ordered CdTe$_{0.25}$S$_{0.75}$ in #121, neutral vacant cadmium site, Cd-rich growth conditions by r²SCAN+rVV10 → formation energy 3.48 eV
Dy$_3$Rh$_2$Ga$_9$ in #71, neutral vacant gallium site, Ga-rich growth conditions by r²SCAN → formation energy 1.36 eV
Gd3InSi in Cmmm, neutral In vacancy, In-rich by r²SCAN → formation energy 1.96 eV
Rb$_2$Pd$_3$S$_4$ in #70, neutral vacant palladium site, Pd-rich growth conditions by r²SCAN+rVV10 → formation energy 2.45 eV